Calculated properties

| crystal | case | method | remark | most stable charge state for EF at the valence band maximum of monolayer WSe₂ [e] | equilibrium charge state (EF at the 1L-WSe₂ CBM) [e] |
|---|---|---|---|---|---|
| Se vacancy near the interface of amorphous HfO2 on monolayer WSe2 | 1.6 Å into the monolayer WSe2 from interface 1 | HSE06+D3(BJ) | one site in one model; shallow levels aren't counted | 0.00 | -2 |